Q: What does DFT (r2SCAN) give for an O atom (bonded to 3 In and 1 Ga; 2.86 Å from the defect) at an O vacancy (charge 0; the missing O was bonded to 1 In and 2 Zn; nearest metals Zn at 1.4 Å, In at 1.7 Å, Zn at 1.8 Å, In at 3.2 Å and Zn at 3.5 Å) in amorphous InGaZnO4 (cooled at 270 K/ps) (remark: such values missed their lab check; a learned potential made the glass; the structure isn't a minimum in HSE06)?
A: The ¹⁷O quadrupole coupling C_Q (eQV_zz/h) is -1.33 MHz and the ηQ is 0.27.